formula, symmetry, theory, E_f [eV/atom]
lead magnesium selenide PbMg2Se3, "P-3m1, No. 164", RPBE, -0.92